How well do first-principles methods describe SrSe (Fm-3m)?

Lattice constant a. Experiment gives 6.24 Å (NaCl type). Calculations give 6.135 Å with LDA.